Within r2SCAN+rVV10, the reaction O-H* + CoCp(CO)2 → O-Co(CO)2* + CpH (CoCp(CO)2 = dicarbonyl(cyclopentadienyl)cobalt) on methylated amorphous SiO2 with 2.8 × 10¹⁴ Si-CH3/cm² and 1.4 × 10¹⁴ OH/cm² (SiOCH model) (1.45 nm² periodic slab model) (remark: a structure isn't fully relaxed; one patch of a glass that a learned potential made; the slab may have a lower form) is found to have a length of the new Co-O bond in the product of 1.73 Å.